Calculated properties

Calculations on kotulskite (palladium monotelluride) with DFT-PBE yield a N(E) within ~0.2 eV of E$_{F}$ of 0.567 states/eV per atom.